Calculated properties

The point defect Pd_Ni (site 3 of 3) in WNi7 (space group P-6m2) (1 in every 21 substituted) was studied in r2SCAN meta-GGA, where its density of states N(E) averaged over approximately E_F ± 0.4 eV equals 1.214 states/eV per atom.
Within optB88-vdW, a neutral H interstitial in Pt3Cu2Al3 (space group P4mm) (32-atom cell) is found to have a density of states N(E) averaged over approximately E_F ± 0.4 eV of 0.354 states/eV per atom.
The point defect Ag_Mg (6-fold site) in CaMg4Rh (space group Pmma) (1 in every 16 substituted) was studied in DFT-LDA, where its density of states N(E) averaged over approximately E_F ± 0.4 eV equals 0.491 states/eV per atom.
A neutral C interstitial in Ti2ZnAl (space group P4/mmm) (32-atom cell) was studied in DFT-LDA (remark: doubtful: the average over energy may be far from the value at the Fermi level itself, and can even change the other way), where its density of states N(E) averaged over approximately E_F ± 0.4 eV equals 0.864 states/eV per atom.
The neutral point defect V_Nb (next to 8 Nb) in TaNb8 (space group I4/mmm) (calculated in a cell of 27 atoms) was studied in mBEEF, where its density of states N(E) averaged over approximately E_F ± 0.4 eV equals 1.314 states/eV per atom.
Within DFT (PBEsol), the neutral point defect V_Ti (13-fold site) in Ti3TaC (space group C2/m) (calculated in a cell of 30 atoms) is found to have a density of states N(E) averaged over approximately E_F ± 0.4 eV of 0.965 states/eV per atom.
The neutral point defect Al_La (site 1 of 4) in La9AlSn2 (space group P4/mmm) (calculated in a cell of 24 atoms) was studied in HSE12s, where its density of states N(E) averaged over approximately E_F ± 0.4 eV equals 0.940 states/eV per atom.
V2Ir9Cu (space group P4/mmm) was studied in optB86b-vdW, where its density of states N(E) averaged over approximately E_F ± 0.4 eV equals 0.814 states/eV per atom.
TiPt4S3Se7 (space group P3m1) was studied in HSE06+D3(BJ), where its density of states N(E) averaged over approximately E_F ± 0.4 eV equals 0.151 states/eV per atom.
The point defect Li_Mg (next to 1 Ca and 11 Mg) in CaMg8 (space group I4/mmm) (1 in every 24 substituted) was studied in r2SCAN meta-GGA, where its density of states N(E) averaged over approximately E_F ± 0.4 eV equals 0.453 states/eV per atom.
Within r2SCAN meta-GGA, In4HgSeTe2 (space group P2/m) is found to have a density of states N(E) averaged over approximately E_F ± 0.4 eV of 0.352 states/eV per atom.
In7GeN6As2 (space group P1) (close dopant pair) was studied in DFT (PBEsol), where its density of states N(E) averaged over approximately E_F ± 0.4 eV equals 0.103 states/eV per atom.